r²SCAN+U predicts that CoF$_{6}$Fe in P2/m has a density of 3.39 g/cm3 and an energy relative to the most stable decomposition products of 19 meV atom⁻¹.
GGA-PBE predicts that AuK$_{2}$P in Cmcm has a density of 4.36 g/cm3, an energy relative to the most stable decomposition products of -53 meV atom⁻¹ and an atomization energy per atom of 2.58 eV per atom.
r²SCAN predicts that SiU in Cmcm has a density of 11.17 g/cm3 and a total DOS at the Fermi energy of 0.88 per eV per atom. Experimentally, SiU (phase not stated) has a density of 10.4 g/cm³ (theoretical density).
r²SCAN predicts that Er2Te4O11 in C2/c has a density of 7.00 g/cm3 and an energy relative to the most stable decomposition products of -11 meV atom⁻¹.
r²SCAN+U predicts that F$_{12}$Li$_{2}$Ni$_{3}$ in R$\bar{3}$ has a density of 4.10 g/cm3 and an energy relative to the most stable decomposition products of 26 meV atom⁻¹.
r²SCAN+U+rVV10 predicts that Bi$_{2}$GaMnO$_{6}$ in Cm has a density of 8.27 g/cm3 and an energy relative to the most stable decomposition products of 51 meV atom⁻¹.
GGA-PBE predicts that Os$_{5}$Ta$_{2}$Ti$_{3}$ in P4/mmm has a density of 15.76 g/cm3, an energy relative to the most stable decomposition products of -2 meV atom⁻¹, an atomization energy per atom of 7.95 eV per atom and a total DOS at the Fermi energy of 0.58 per eV per atom.
GGA-PBE gives CsCuS$_{3}$Zr in Cmcm a density of 4.34 g/cm3, an energy relative to the most stable decomposition products of -78 meV atom⁻¹ and an atomization energy per atom of 4.57 eV per atom.
r²SCAN predicts that ZrFe4P12 in Im-3 has a density of 4.95 g/cm3, an energy relative to the most stable decomposition products of 68 meV atom⁻¹, an atomization energy per atom of 4.28 eV per atom and a total DOS at the Fermi energy of 0.07 per eV per atom.
r²SCAN predicts that GdIrOs in Imma has a density of 16.49 g/cm3, an energy relative to the most stable decomposition products of 7 meV atom⁻¹, an atomization energy per atom of 6.95 eV per atom and a total DOS at the Fermi energy of 0.72 per eV per atom.
GGA-PBE predicts that ISSm in P2$_{1}$/c has a density of 5.65 g/cm3 and an energy relative to the most stable decomposition products of 47 meV atom⁻¹. Measurements on ISSm (rhombohedral, R-3m) find a density of 5.27 g/cm³ (X-ray density).
r²SCAN gives CrGeNi in Pnma a density of 7.57 g/cm3, an energy relative to the most stable decomposition products of -42 meV atom⁻¹, an atomization energy per atom of 4.22 eV per atom and a total DOS at the Fermi energy of 0.68 per eV per atom.